DFT results

Cu2NiSiO4 (P2/m) by PET-OMat-S (machine-learned potential) → volume 10.3 Å³/atom